[r²SCAN+U and HSE06] MgO6W2 (No. 31): maximum polar-mode LO frequency ωLO = 866 cm⁻¹
[r²SCAN+U and HSE06] Bi2CuMnO6 (C2): maximum polar-mode LO frequency ωLO = 651 cm⁻¹
[r²SCAN+U and HSE06] MnO2 (P42/m): maximum polar-mode LO frequency ωLO = 800 cm⁻¹
[r²SCAN and r²SCAN+rVV10] dimercury sulfate (No. 13): maximum polar-mode LO frequency ωLO = 1226 cm⁻¹